DFT results

Compound & Space group & Functional & Theoretical bandgap [eV] \\
\hline
strontium actinium rhodium oxide (Sr$_{3}$AcRhO$_{6}$) & R-3c & r2SCAN meta-GGA & 2.21 \\
Sc10Ge3Bi3 & P-62m & r2SCAN meta-GGA & 0.00 \\